ordered W0.5Mo0.5S2 in P-6m2, no. 187, (0001) face, terminated by S over W, from the bulk band edges by HSE06 => EA 4.20 eV
Ca3WO6 in P21/c, (010) surface, ending in O over O and CaO, from the bulk band edges by HSE06 => EA 2.66 eV
MnSO4 in Cmcm, (001) surface, ending in half a plane of Mn over O, from the bulk band edges by r2SCAN+U => EA 1.04 eV
zinc ultraphosphate in P-1, no. 2, (010) face, terminated by half a plane of O over O, half a plane of O and P2O2, from the bulk band edges by HSE06 => EA 3.96 eV